Calculated properties

Crystal	Symmetry	Functional	Surface formation energy [J/m2]
Pt7IrO15F(01-11) surface	P32	r2SCAN	1.60